At the rVV10 level, the neutral Te vacancy (VTe) (site 4 of 4) in Mo₃Te₈W (P6̄m2) (36 atoms per supercell) shows a net spin moment of the cell of 2 μB and a largest spin moment on one atom of 0.539 μB.

At the PBE level, an Ag dopant on a Mg site (AgMg) in rutile-type magnesium fluoride (+1.5% (001) epitaxial strain, dopant fraction 1/8) shows a net spin moment of the cell of 1 μB and a largest spin moment on one atom of 0.589 μB.